Crystal & Symmetry & Case & Functional & Mean density of states in a window of roughly ±0.2 eV centred on EF [states/eV per atom] \\
\hline
ordered WSi1.5Ge0.5 & Amm2 & ε_[100] = +2.4%, uniaxial & LAK & 0.074 \\